First-principles data

Mg2CrWO8 (space group Amm2, #38); r²SCAN (remark: doubtful: it includes the strain energy of another functional's geometry); formation energy from the elements: -2.4 eV/atom
m-HfO2; GGA-PBEsol; minimum first-shell distance around O: 2.033 Å; maximum first-shell bond length around oxygen: 2.218 Å
BaCaTi2O6 (space group P4mm, #99); GGA-PBE; calculated minimum direct band gap: 2.365 eV
gamma''-FeN, -1.6% uniaxial strain along [110]; r²SCAN; density of states within about 0.2 eV of the Fermi energy: 0.541 states/eV per atom; mean Fermi velocity ⟨vF⟩: 4.117 10⁵ m/s
Sr2Ca2Bi2O (space group Imm2, #44); r²SCAN (remark: without LO-TO splitting); highest optical phonon frequency at Γ: 331 cm-1
Fe3Sn (space group Fm-3m, #225); WC (remark: doubtful: it includes the strain energy of another functional's geometry); formation energy from the elements: 0.0 eV/atom
Sn3GeO4 (space group C2/m, #12); DFT-LDA; volume per atom: 16 Å³/atom
ω-Ta; PW91; density of states within about 0.2 eV of the Fermi energy: 1.054 states/eV per atom; mean Fermi velocity ⟨vF⟩: 4.455 10⁵ m/s
AlS (space group P63mc, #186); PBE+D3(BJ); volume per atom: 21 Å³/atom
ZrTiSi2 (space group Pmn21, #31), -1.2% biaxial strain in the (001) plane; PET-OMat-S (machine-learned potential); E(ε) − E(0): 4.400 meV per atom; average of the two in-plane principal stresses (tension taken as positive): -3.679 GPa
Ba2Mn3As4 (space group I222, #23); GGA-PBE; largest local magnetic moment (spin contribution): 3.380 μ_B
CoAl5 (space group R-3c); EAM (force field); lowest optical phonon frequency at Γ (imaginary shown as negative): 84.30 cm-1
CdZrO2Br2 (space group P4mm, #99), at 1 GPa; PBE+D3(BJ); calculated minimum direct band gap: 1.296 eV
Mo3Fe3AlGe (space group Pm, #6), +2.4% biaxial strain in the (010) plane; GGA-PBE; unit-cell parameter a: 5.493 Å; b: 4.336 Å; cell parameter along the c axis: 5.547 Å; density: 8.007 g/cm³; avg. NN distance rNN: 2.609 Å; minimum first-shell distance around Fe: 2.551 Å
HfSiCSn (space group P3m1, #156); optB88-vdW (remark: doubtful: it includes the strain energy of another functional's geometry); formation energy from the elements: 0.4 eV/atom
CdHgZn3S5 (space group R3m, #160), -1.6% biaxial strain in the (0001) plane; MS2; calculated minimum direct band gap: 0.991 eV